InGaZnO4 (amorphous, quench rate = 3 K/ps), O atom (bonded to 2 In and 2 Ga; 2.11 Å from the defect) at an O vacancy holding two H (charge 0; as two H on metals; the missing O was bonded to 3 Ga; nearest metals Ga at 1.6 Å, Ga at 2.1 Å, Ga at 2.8 Å, Ga at 2.9 Å and Zn at 3.3 Å) | HSE06 on r2SCAN geometries (remark: such values missed their lab check; a learned potential made the glass; includes a lasting rearrangement of the glass) | quadrupole coupling C_Q of ¹⁷O -2.23 MHz